Relaxed structures from a DFT study of these cases:
- an O vacancy with added N near the interface of amorphous La2O3 on amorphous HfO2
- an O vacancy near the interface of amorphous La2O3 on amorphous HfO2

They can include metastable forms and reference structures, such as a clean host or a free molecule. Learned potentials proposed many of the starting structures, and made any amorphous part.

A periodic cell (Hf40La36NO133, charge +1), relaxed in r2SCAN:
210
Lattice="11 0 0 0 11 0 0 0 24.8596" pbc="T T T"
La 1.923 9.249 0.034
O 8.233 2.228 0.334
O 4.423 6.2 0.284
Hf 9.592 7.161 0.287
La 1.107 4.822 0.428
O 0.501 7.486 0.794
La 7.585 10.621 0.9
O 0.665 10.877 0.877
La 4.427 1.973 1.101
La 7.486 4.398 1.409
O 8.818 8.578 1.407
O 0.252 2.995 1.536
O 5.876 8.636 1.54
O 9.472 5.627 1.623
O 2.848 8.608 2.013
O 6.03 0.629 2.326
O 4.377 3.723 2.541
La 4.01 6.035 2.747
O 1.526 5.616 2.899
La 0.757 0.779 2.976
O 6.391 5.872 2.986
O 3.243 0.861 3.172
La 0.813 7.878 3.221
La 4.539 9.797 3.181
La 7.731 7.792 3.364
O 9.429 0.253 3.458
O 8.046 3.495 3.505
La 10.527 4.184 3.595
La 7.512 1.244 4.131
O 9.792 7.767 4.4
O 1.062 9.943 4.42
O 1.016 2.601 4.512
O 6.683 9.518 4.519
La 3.465 2.784 4.566
O 3.929 8.195 4.907
La 6.492 4.648 5.027
O 4.112 5.085 4.973
O 5.79 2.466 5.649
O 7.349 6.658 5.733
La 9.864 10.02 5.661
O 10.056 4.299 5.856
La 2.64 10.384 6.173
O 8.53 0.896 6.293
La 2.774 6.38 6.517
O 0.742 7.471 6.461
La 5.775 8.31 6.455
La 9.627 6.479 6.572
O 2.799 1.783 6.673
La 0.499 2.546 6.896
O 5.111 10.46 7.111
O 0.576 10.692 7.15
La 6.643 1.154 7.557
O 9.124 8.737 7.614
O 1.789 4.413 7.688
O 3.107 8.561 7.737
O 4.516 5.559 7.954
La 3.915 3.287 8.282
La 0.627 8.696 8.505
O 9.754 6.047 8.929
O 5.923 8.073 8.976
O 6.509 3.045 9.126
O 0.588 2.148 9.274
La 4.322 9.834 9.332
O 7.471 0.06 9.573
O 4.347 1.165 9.562
La 8.049 8.719 9.688
La 8.01 4.793 9.782
La 0.725 4.854 9.939
La 4.149 6.51 9.986
O 1.859 7.013 9.976
O 2.06 10.175 9.975
La 9.759 0.814 10.236
O 3.163 3.985 10.431
O 10.245 9.496 10.41
O 9.713 3.604 10.597
La 2.162 1.305 10.754
La 6.139 1.648 11.145
O 7.533 6.402 11.478
O 3.99 8.513 11.553
La 1.389 8.751 11.732
O 7.501 3.751 12.044
O 8.364 1.262 12.146
O 0.109 1.184 12.234
O 4.681 5.833 12.319
O 10.833 6.964 12.304
O 7.718 9.626 12.307
O 3.886 1.582 12.354
O 1.104 4.556 12.457
La 9.869 3.155 12.873
La 3.35 3.855 12.893
N 6.458 3.319 12.978
La 8.783 7.792 13.016
Hf 6.557 5.381 13.052
O 2.087 10.672 13.181
Hf 4.286 7.69 13.333
O 2.295 7.382 13.527
Hf 8.048 0.03 13.646
O 6.026 0.67 13.656
Hf 0.788 6.094 13.802
O 6.277 7.385 13.793
Hf 3.909 0.366 14.008
O 9.925 9.848 14.125
Hf 0.488 0.471 14.182
O 4.35 9.412 14.399
O 9.601 1.441 14.551
O 1.282 2.265 14.62
O 7.944 5.831 14.631
O 10.619 4.543 14.713
O 5.335 4.598 14.681
Hf 6.212 2.47 14.939
O 2.406 5.012 14.923
O 4.157 2.11 14.979
O 10.325 7.23 14.999
O 7.649 9.072 15.431
O 4.445 7.1 15.53
O 7.469 0.886 15.684
Hf 6.59 7.189 15.809
O 2.647 10.903 15.847
O 8.036 3.443 15.96
Hf 1.131 3.686 15.991
Hf 9.69 8.904 16.048
Hf 9.369 5.41 16.096
O 10.966 0.016 16.222
Hf 4.107 4.948 16.195
O 5.069 0.067 16.367
Hf 3.928 9.089 16.386
Hf 9.304 1.436 16.65
O 5.445 2.993 16.878
O 2.905 3.434 16.909
O 0.348 5.663 16.886
O 8.557 7.167 16.925
Hf 6.802 10.351 17.012
O 2.196 8.387 17.147
Hf 3.736 1.543 17.179
O 10.654 2.918 17.157
O 5.767 8.521 17.195
O 5.926 5.611 17.278
O 8.808 10.465 17.416
Hf 1.428 10.335 17.545
O 3.321 6.098 17.68
O 10.812 8.901 17.723
Hf 7.101 3.685 17.831
O 1.815 1.385 18.032
O 8.753 4.907 18.024
O 7.919 1.862 18.162
O 3.482 10.341 18.211
Hf 1.379 6.616 18.296
O 1.392 4.535 19
Hf 4.817 6.264 19.014
O 6.216 10.379 18.951
O 10.098 1.055 19.149
O 4.559 1.706 19.123
Hf 0.544 2.648 19.175
Hf 8.851 6.506 19.215
O 8.44 8.489 19.158
Hf 9.819 10.008 19.305
O 0.905 10.294 19.536
O 10.816 6.969 19.641
O 6.82 6.516 19.708
O 6.979 3.428 19.828
O 4.386 4.565 19.852
Hf 4.43 10.809 19.931
O 4.757 8.002 20.047
O 2.676 6.677 20.101
Hf 6.668 8.676 20.126
Hf 8.407 1.876 20.326
O 9.898 3.335 20.285
O 8.411 10.743 20.733
O 1.676 2.633 20.846
Hf 5.208 2.859 20.787
Hf 2.389 4.704 20.835
O 3.114 9.68 21.132
O 10.305 9.147 21.219
O 9.031 5.892 21.26
O 5.709 9.996 21.383
O 0.599 5.239 21.489
Hf 1.186 9.98 21.461
O 4.087 1.087 21.636
O 6.673 1.694 21.62
Hf 3.573 7.682 21.825
O 7.536 7.99 21.778
Hf 10.787 7.058 21.929
O 3.676 3.518 22.054
O 6.059 4.277 22.248
Hf 10.084 4.061 22.26
O 9.065 2.209 22.376
Hf 7.297 5.973 22.434
O 1.5 8.163 22.421
Hf 8.527 9.614 22.52
O 2.947 5.883 22.582
O 1.058 0.461 22.694
O 5.334 6.734 22.653
Hf 2.424 2.064 22.857
Hf 4.966 10.758 23.102
O 9.667 8.134 23.338
Hf 7.232 2.597 23.449
O 0.615 3.161 23.36
O 8.345 4.423 23.363
Hf 4.452 4.802 23.606
O 10.557 5.791 23.639
O 4.085 8.87 23.625
O 6.68 9.482 23.806
O 9.049 10.786 23.948
O 3.333 0.623 24.113
O 6.032 1.011 24.203
O 7.388 6.662 24.395
O 3.032 3.474 24.455
La 10.443 1.49 24.576
Hf 5.671 7.802 24.608
O 5.831 3.654 24.691

A periodic cell (Hf40La36NO133, net moment 1 μB), relaxed in r2SCAN:
210
Lattice="11 0 0 0 11 0 0 0 24.8596" pbc="T T T"
La 1.944 9.25 0.041
O 8.242 2.214 0.346
O 4.421 6.196 0.296
Hf 9.62 7.16 0.294
La 1.134 4.814 0.426
O 0.521 7.494 0.807
La 7.605 10.604 0.903
O 0.684 10.882 0.867
La 4.426 1.964 1.102
La 7.522 4.406 1.386
O 8.816 8.557 1.415
O 0.275 2.997 1.527
O 9.514 5.612 1.613
O 5.879 8.614 1.566
O 2.861 8.623 2.022
O 6.031 0.606 2.314
O 4.282 3.731 2.514
La 4.028 6.032 2.779
O 1.543 5.631 2.941
La 0.767 0.771 2.971
O 6.412 5.834 2.999
O 3.25 0.857 3.154
La 0.833 7.883 3.242
La 4.548 9.797 3.207
O 9.441 0.188 3.388
La 7.727 7.784 3.386
O 8.08 3.483 3.471
La 10.543 4.2 3.587
La 7.555 1.237 4.075
O 9.794 7.752 4.392
O 1.087 9.948 4.429
O 1.002 2.594 4.504
La 3.472 2.776 4.561
O 6.673 9.492 4.553
O 3.917 8.158 4.911
La 6.541 4.6 5.034
O 4.165 5.055 5.002
O 5.802 2.388 5.501
La 9.882 10.009 5.655
O 10.011 4.297 5.828
O 7.341 6.636 5.75
O 8.599 0.914 6.228
La 2.651 10.381 6.207
La 2.749 6.361 6.528
O 0.734 7.491 6.459
La 5.744 8.249 6.491
La 9.619 6.474 6.59
O 2.792 1.791 6.678
La 0.459 2.546 6.87
O 5.055 10.404 7.104
O 0.581 10.714 7.15
La 6.648 1.085 7.463
O 1.702 4.435 7.634
O 9.107 8.747 7.585
O 3.113 8.516 7.778
O 4.462 5.548 8.005
La 3.87 3.284 8.297
La 0.638 8.715 8.514
O 6.505 2.971 8.812
O 9.613 6.034 8.921
O 5.934 8.023 9.031
O 0.504 2.228 9.281
La 4.349 9.82 9.374
O 7.414 0.023 9.509
O 4.302 1.177 9.563
La 7.755 4.778 9.722
La 8.084 8.729 9.672
La 0.564 4.841 9.912
La 4.026 6.48 10.044
O 1.746 6.994 9.985
O 2.074 10.18 9.957
La 9.674 0.895 10.186
O 10.238 9.559 10.342
O 2.938 3.959 10.379
O 9.41 3.547 10.591
La 2.106 1.305 10.735
La 6.064 1.745 11.097
O 5.945 4.025 11.407
O 7.691 6.187 11.643
O 3.928 8.534 11.555
La 1.319 8.806 11.753
O 8.307 1.306 12.053
O 0.062 1.149 12.206
O 3.854 1.615 12.337
O 7.695 9.649 12.341
O 0.996 4.657 12.427
O 4.433 5.904 12.4
O 10.778 7.085 12.359
La 3.228 3.888 12.802
La 9.822 3.195 12.886
Hf 6.448 5.234 12.954
La 8.676 7.773 13.108
O 2.08 10.702 13.197
Hf 4.228 7.713 13.348
N 7.447 3.431 13.512
Hf 8.048 0.122 13.599
O 6.04 0.85 13.597
O 2.216 7.511 13.605
O 6.23 7.291 13.736
Hf 0.741 6.17 13.821
Hf 3.9 0.392 13.992
O 9.896 9.876 14.138
Hf 0.448 0.492 14.168
O 4.425 9.46 14.421
O 9.6 1.46 14.548
O 5.22 4.415 14.517
O 1.258 2.294 14.576
O 10.59 4.589 14.73
O 7.875 5.865 14.804
O 2.383 5.037 14.893
O 4.137 2.047 15.041
Hf 6.272 2.493 14.971
O 10.299 7.252 15.037
O 4.438 7.086 15.511
O 7.642 9.001 15.472
O 7.483 0.827 15.682
Hf 6.56 7.168 15.785
O 2.674 10.887 15.876
Hf 1.113 3.711 15.955
O 8.078 3.386 16.091
Hf 4.103 4.914 16.14
Hf 9.356 5.427 16.148
Hf 9.701 8.936 16.069
O 10.974 0.021 16.222
O 5.097 0.059 16.44
Hf 3.939 9.113 16.401
Hf 9.279 1.46 16.675
O 5.43 3.041 16.888
O 2.884 3.445 16.883
O 0.366 5.673 16.899
O 8.635 7.185 17.037
Hf 6.815 10.309 17.031
Hf 3.747 1.551 17.163
O 10.675 2.923 17.157
O 5.917 5.598 17.224
O 2.216 8.387 17.179
O 5.74 8.493 17.239
O 8.815 10.464 17.433
O 3.315 6.055 17.65
Hf 1.438 10.348 17.555
O 10.833 8.925 17.747
Hf 7.088 3.692 17.879
O 1.836 1.388 18.04
O 8.749 4.898 18.072
O 7.877 1.84 18.202
O 3.484 10.336 18.245
Hf 1.395 6.627 18.292
O 1.404 4.532 19.01
Hf 4.809 6.273 18.975
O 6.231 10.367 18.978
O 10.097 1.074 19.105
O 4.589 1.718 19.133
Hf 0.567 2.652 19.164
Hf 8.862 6.541 19.194
O 8.448 8.529 19.206
Hf 9.833 10.032 19.316
O 0.914 10.332 19.559
O 6.822 6.528 19.656
O 10.831 6.974 19.653
O 4.421 4.577 19.845
O 7.012 3.444 19.877
Hf 4.449 10.822 19.936
O 2.69 6.67 20.09
O 4.754 7.98 20.064
Hf 6.659 8.658 20.132
Hf 8.424 1.882 20.336
O 9.931 3.318 20.308
O 1.703 2.63 20.844
Hf 5.226 2.862 20.794
Hf 2.405 4.703 20.829
O 8.458 10.781 20.767
O 10.32 9.146 21.231
O 3.133 9.684 21.15
O 9.04 5.886 21.277
O 5.722 9.985 21.396
O 0.619 5.237 21.496
Hf 1.202 9.979 21.471
O 4.102 1.09 21.649
O 6.682 1.69 21.632
Hf 3.588 7.677 21.83
O 7.537 7.979 21.785
Hf 10.797 7.054 21.921
O 3.696 3.525 22.052
Hf 10.096 4.067 22.271
O 6.082 4.274 22.273
O 9.071 2.219 22.4
O 1.514 8.155 22.423
Hf 7.319 5.969 22.462
Hf 8.537 9.606 22.519
O 2.963 5.881 22.584
O 1.069 0.465 22.698
O 5.35 6.727 22.674
Hf 2.44 2.064 22.849
Hf 4.976 10.751 23.109
O 9.669 8.117 23.339
O 0.629 3.161 23.361
O 8.363 4.423 23.403
Hf 7.239 2.591 23.457
Hf 4.467 4.802 23.613
O 10.585 5.789 23.649
O 4.098 8.862 23.637
O 6.689 9.47 23.822
O 9.067 10.77 23.951
O 3.343 0.616 24.116
O 6.045 1.005 24.206
O 3.044 3.463 24.443
O 7.396 6.654 24.421
La 10.452 1.489 24.573
Hf 5.676 7.794 24.627
O 5.838 3.65 24.709

A periodic cell (Hf40La36NO133, charge +3), relaxed in r2SCAN:
210
Lattice="11 0 0 0 11 0 0 0 24.8596" pbc="T T T"
La 1.948 9.249 0.02
O 4.433 6.222 0.272
Hf 9.59 7.159 0.271
O 8.259 2.261 0.377
La 1.106 4.832 0.411
O 0.522 7.467 0.739
O 0.647 10.839 0.863
La 7.629 10.606 0.954
La 4.445 1.964 1.111
La 7.465 4.444 1.437
O 0.29 2.993 1.506
O 8.871 8.543 1.463
O 5.895 8.66 1.549
O 9.515 5.595 1.574
O 2.839 8.611 2.033
O 6.061 0.619 2.373
O 4.391 3.737 2.519
La 3.984 6.036 2.724
O 1.503 5.667 2.9
La 0.751 0.738 2.96
O 6.371 5.915 3.016
O 3.24 0.85 3.097
La 0.736 7.912 3.126
La 4.542 9.801 3.214
O 9.399 0.194 3.411
La 7.718 7.822 3.436
O 8.034 3.536 3.522
La 10.54 4.214 3.546
La 7.567 1.285 4.111
O 1.001 2.584 4.435
La 3.446 2.753 4.512
O 9.796 7.75 4.454
O 1.035 9.936 4.464
O 6.629 9.49 4.617
O 4.063 5.067 4.933
La 6.43 4.661 5.04
O 3.86 8.237 5.013
O 5.742 2.449 5.638
La 9.888 9.981 5.719
O 10.132 4.32 5.808
O 7.33 6.653 5.772
La 2.609 10.305 6.237
O 8.614 0.928 6.305
La 2.719 6.384 6.45
La 5.713 8.225 6.549
O 2.76 1.716 6.589
La 9.591 6.431 6.6
O 0.688 7.465 6.651
La 0.456 2.486 6.761
O 5.085 10.37 7.24
O 0.574 10.636 7.226
La 6.622 1.087 7.45
O 1.794 4.378 7.587
O 4.563 5.628 7.808
O 9.172 8.802 7.766
O 3.108 8.458 7.906
La 3.953 3.292 8.125
La 0.561 8.65 8.646
O 6.424 2.974 8.904
O 9.598 5.784 8.881
O 5.97 7.994 9.144
O 0.438 2.228 9.163
La 4.229 9.818 9.432
O 4.149 1.184 9.547
O 7.367 0.201 9.641
La 0.675 4.762 9.665
La 7.691 4.779 9.745
La 7.984 8.918 9.738
La 4.086 6.486 9.894
O 1.764 6.899 10.049
La 9.556 1.206 10.131
O 1.915 10.088 10.129
O 3.372 4.19 10.208
O 9.244 3.36 10.508
La 1.976 1.336 10.731
O 10.136 8.679 10.914
La 5.901 1.731 11.035
O 3.955 8.512 11.596
O 6.256 3.846 11.713
O 1.197 3.678 11.784
O 8.208 5.732 11.94
La 1.467 8.506 11.853
O 10.851 1.197 12.037
O 7.515 9.493 12.227
O 3.707 1.635 12.358
O 4.771 5.938 12.354
O 8.149 1.341 12.455
La 3.302 3.974 12.606
La 10.101 3.781 12.703
O 0.141 6.317 12.784
La 9.127 7.708 12.851
Hf 6.602 5.269 13.085
O 1.843 10.666 13.234
Hf 4.484 7.725 13.358
N 8.178 2.242 13.638
O 5.811 0.703 13.665
O 6.563 7.335 13.693
Hf 7.666 10.749 13.664
O 2.506 7.438 13.773
Hf 0.179 0.58 13.898
Hf 3.668 0.399 14.008
O 9.636 10.133 14.024
O 9.429 1.962 14.349
O 5.597 4.109 14.489
O 4.39 9.467 14.476
O 1.246 2.156 14.562
Hf 0.981 6.392 14.564
O 10.779 4.582 14.81
O 8.003 5.62 14.817
O 2.504 4.872 14.86
O 10.619 7.84 14.906
O 4.085 2.01 15.102
Hf 6.215 2.21 15.101
O 4.756 6.749 15.306
O 7.665 9.052 15.46
O 7.574 0.71 15.734
Hf 6.796 7.117 15.773
O 2.703 10.885 15.913
Hf 1.247 3.506 15.952
Hf 9.714 9.216 16.005
O 10.84 0.096 16.075
Hf 4.287 4.827 16.092
O 8.035 3.304 16.207
Hf 9.365 5.06 16.253
O 5.171 0.131 16.513
Hf 3.933 9.225 16.461
O 0.465 5.877 16.698
Hf 9.195 1.533 16.854
O 5.454 2.944 16.915
O 8.687 6.984 16.934
O 2.991 3.486 16.955
O 10.573 3.131 17.084
Hf 6.816 10.252 17.126
Hf 3.752 1.564 17.235
O 2.232 8.431 17.17
O 5.737 8.442 17.151
O 5.997 5.508 17.264
O 3.404 6.072 17.511
Hf 1.376 10.443 17.51
O 8.776 10.494 17.509
O 10.826 9.067 17.692
O 1.703 1.525 17.821
Hf 7.014 3.705 18.007
O 8.752 4.796 18.206
O 7.767 1.808 18.297
Hf 1.462 6.63 18.273
O 3.424 10.46 18.252
O 10.085 1.132 18.901
O 1.372 4.587 18.93
Hf 4.805 6.271 18.945
O 6.193 10.32 19.019
O 8.419 8.538 19.125
O 4.579 1.731 19.179
Hf 0.538 2.724 19.16
Hf 8.884 6.554 19.157
Hf 9.824 10.058 19.308
O 10.854 7.005 19.549
O 0.899 10.462 19.541
O 6.825 6.526 19.659
O 4.437 4.553 19.8
O 7.017 3.456 19.978
O 2.744 6.654 20.006
O 4.756 7.989 20.029
Hf 4.443 10.826 19.984
Hf 6.663 8.623 20.165
O 9.935 3.283 20.321
Hf 8.392 1.887 20.416
O 1.715 2.65 20.766
Hf 2.417 4.721 20.801
O 8.5 10.817 20.767
Hf 5.21 2.87 20.852
O 3.112 9.679 21.092
O 9.059 5.908 21.231
O 10.329 9.136 21.181
O 0.625 5.255 21.442
Hf 1.195 9.995 21.441
O 5.708 9.962 21.423
O 4.104 1.09 21.674
O 6.668 1.672 21.687
Hf 3.62 7.708 21.822
O 7.593 7.988 21.786
Hf 10.801 7.072 21.908
O 3.661 3.535 22.046
Hf 10.104 4.087 22.266
O 6.043 4.298 22.275
O 9.072 2.232 22.421
Hf 7.32 5.971 22.426
O 1.53 8.159 22.379
O 2.989 5.898 22.517
Hf 8.555 9.627 22.545
O 1.079 0.468 22.684
O 5.372 6.772 22.652
Hf 2.441 2.067 22.865
Hf 5.01 10.776 23.14
O 0.64 3.171 23.329
O 9.722 8.175 23.343
O 8.353 4.441 23.357
Hf 7.251 2.603 23.513
Hf 4.458 4.815 23.617
O 10.57 5.802 23.598
O 4.111 8.888 23.621
O 6.723 9.486 23.819
O 9.05 10.81 23.968
O 3.351 0.635 24.122
O 6.063 1.01 24.268
O 3.049 3.482 24.447
O 7.422 6.681 24.393
La 10.462 1.503 24.581
Hf 5.702 7.819 24.613
O 5.844 3.671 24.706

A periodic cell (Hf40La36NO133, charge +2, net moment 1 μB), relaxed in r2SCAN:
210
Lattice="11 0 0 0 11 0 0 0 24.8596" pbc="T T T"
Hf 9.632 7.114 0.207
O 8.298 2.249 0.339
O 4.468 6.215 0.264
La 1.158 4.777 0.455
O 0.603 7.378 0.595
O 0.734 10.839 0.838
La 7.73 10.569 1.002
La 4.462 2.01 1.06
La 7.606 4.35 1.424
O 9.094 8.52 1.5
O 6.047 8.582 1.539
O 0.274 2.992 1.558
O 9.512 5.665 1.653
O 2.938 8.521 1.923
O 6.016 0.624 2.262
O 4.055 3.729 2.493
La 3.983 6.057 2.744
La 0.712 0.732 2.937
O 1.496 5.627 2.936
O 6.343 5.764 2.94
La 0.649 7.851 2.921
La 4.587 9.767 3.064
O 9.309 0.242 3.212
La 7.803 7.581 3.296
O 3.207 0.73 3.406
O 8.099 3.537 3.595
La 10.58 4.174 3.721
La 7.433 1.305 4.088
O 0.939 9.754 4.214
O 6.9 9.485 4.381
O 0.88 2.454 4.525
O 9.915 7.507 4.481
La 3.314 2.857 4.553
O 4.008 8.283 4.866
La 6.39 4.616 5.104
O 4.051 5.135 5.058
La 9.696 9.939 5.356
O 5.672 2.403 5.55
O 7.32 6.679 5.574
La 2.656 10.553 5.873
O 10.351 4.251 6.059
O 8.486 0.849 6.157
La 5.897 8.444 6.25
La 2.647 6.726 6.516
O 2.588 1.889 6.678
La 9.526 6.355 6.656
O 0.466 10.78 6.672
O 5.013 10.498 6.937
La 0.229 2.197 7.036
O 9.079 8.729 7.415
La 6.667 1.08 7.547
O 2.699 8.893 7.497
O 0.621 6.887 7.579
O 3.508 5.486 8.151
La 3.761 3.197 8.27
La 0.417 9.23 8.442
O 5.631 7.81 8.691
O 1.566 3.296 9.04
O 9.182 6.08 9.001
O 10.79 0.838 9.139
La 4.251 9.807 9.172
O 4.237 1.172 9.39
La 7.885 8.256 9.38
O 6.952 10.439 9.374
O 7.403 2.175 9.549
La 0.497 5.427 9.822
La 7.898 4.422 9.918
O 2.024 10.225 9.976
La 4.323 6.382 10.103
O 2.108 7.063 10.258
La 9.009 0.467 10.45
La 1.594 1.385 10.505
O 9.937 9.071 10.505
O 9.932 3.742 10.636
O 4.727 3.835 10.693
La 5.683 1.589 11.14
O 7.392 6.39 11.424
O 4.11 8.648 11.57
La 1.469 8.758 11.684
O 10.856 1.05 12.225
O 10.901 6.875 12.199
O 3.547 1.491 12.315
O 7.904 10.022 12.268
O 7.914 1.685 12.447
O 1.27 4.598 12.391
O 7.638 3.936 12.507
O 4.619 5.967 12.539
La 8.95 8.021 12.695
La 10.095 3.224 12.837
La 3.386 3.805 12.859
N 7.126 2.72 13.047
Hf 6.543 5.645 13.09
Hf 4.292 7.84 13.353
O 1.948 10.548 13.359
O 2.305 7.511 13.575
O 6.4 7.625 13.69
O 5.887 0.641 13.755
Hf 0.868 6.147 13.775
Hf 7.985 0.069 13.915
Hf 3.741 0.378 14.029
Hf 0.368 0.462 14.175
O 9.876 9.878 14.16
O 5.471 4.335 14.43
O 1.182 2.308 14.541
O 4.349 9.482 14.54
O 9.505 1.444 14.581
O 10.662 4.623 14.672
O 7.857 5.925 14.717
O 2.494 5.032 14.861
O 10.332 7.292 14.881
O 4.062 2.134 14.96
Hf 6.12 2.389 14.986
O 4.641 6.996 15.43
O 7.639 9.285 15.407
O 7.444 0.974 15.8
Hf 6.683 7.371 15.754
Hf 1.179 3.742 15.944
Hf 9.711 8.911 16.042
O 2.717 10.978 15.956
O 8.172 3.506 16.052
Hf 4.238 4.957 16.102
Hf 9.383 5.463 16.057
O 0.008 0.092 16.227
O 5.119 0.202 16.515
Hf 3.97 9.224 16.508
Hf 9.329 1.537 16.718
O 0.398 5.72 16.824
O 5.452 3.091 16.857
O 2.937 3.503 16.879
O 8.597 7.28 16.861
O 10.726 2.99 17.148
Hf 6.839 10.457 17.133
Hf 3.73 1.617 17.234
O 5.998 5.635 17.238
O 2.259 8.429 17.185
O 5.808 8.6 17.225
O 8.855 10.508 17.419
O 3.389 6.082 17.58
Hf 1.433 10.389 17.562
O 10.85 8.95 17.702
Hf 7.146 3.777 17.823
O 8.805 5.013 18.016
O 1.837 1.437 18.061
O 7.878 1.886 18.185
Hf 1.444 6.622 18.265
O 3.491 10.386 18.288
O 1.44 4.573 18.975
Hf 4.853 6.289 18.958
O 6.264 10.428 19.046
O 10.105 1.122 19.052
O 4.592 1.758 19.151
Hf 0.58 2.705 19.166
Hf 8.904 6.556 19.247
O 8.466 8.534 19.154
Hf 9.838 10.063 19.3
O 0.905 10.378 19.546
O 10.881 6.994 19.617
O 6.855 6.542 19.697
O 7.046 3.506 19.835
O 4.449 4.6 19.823
O 2.746 6.69 20.042
O 4.792 8.021 20.018
Hf 4.472 10.856 19.985
Hf 6.696 8.676 20.145
Hf 8.442 1.924 20.32
O 9.938 3.363 20.288
O 1.716 2.665 20.838
Hf 5.274 2.91 20.78
Hf 2.452 4.731 20.813
O 8.495 10.805 20.755
O 3.145 9.7 21.123
O 9.084 5.913 21.245
O 10.345 9.151 21.199
Hf 1.217 9.994 21.448
O 5.74 9.98 21.423
O 0.659 5.253 21.472
O 6.726 1.727 21.601
O 4.146 1.107 21.672
Hf 3.64 7.709 21.797
O 7.601 8.006 21.776
Hf 10.847 7.068 21.908
O 3.726 3.542 22.026
Hf 10.146 4.069 22.268
O 6.105 4.291 22.272
O 9.116 2.22 22.39
Hf 7.352 5.981 22.421
O 1.558 8.165 22.385
O 3.024 5.908 22.537
Hf 8.574 9.64 22.527
O 5.407 6.759 22.643
O 1.119 0.468 22.691
Hf 2.481 2.078 22.835
Hf 5.038 10.774 23.139
O 9.726 8.155 23.317
O 0.665 3.163 23.363
O 8.39 4.437 23.358
Hf 7.284 2.606 23.453
Hf 4.5 4.822 23.602
O 10.583 5.767 23.602
O 4.15 8.878 23.621
O 6.75 9.493 23.832
O 9.106 10.769 23.99
O 3.393 0.632 24.137
O 6.105 1.039 24.203
O 3.085 3.473 24.413
O 7.475 6.686 24.385
La 10.496 1.484 24.565
Hf 5.732 7.802 24.595
O 5.877 3.674 24.728
La 1.995 9.232 24.819
